Computed values

free-standing ZrO2 slab (parent phase: polar orthorhombic Pca21, orientation: (001), cation layers: 6), polar axis c, in-plane lattice relaxed, with areas as cut, bare, faces named by its polarization as cut by r2SCAN+rVV10 (remark: not checked against measurements) -> total energy of the corresponding bulk phase relative to the bulk m-phase (P21/c) 34.8 meV per cation
free-standing HfO2 slab (parent phase: polar orthorhombic Pca21, orientation: (001), cation layers: 6), polar axis c, with 2 HCl taken up on each face per 26 Å² cell, faces named by its polarization as cut by LDA on r2SCAN+rVV10 geometries (remark: not checked against measurements) -> total energy of the corresponding bulk phase relative to the bulk m-phase (P21/c) 48.6 meV per cation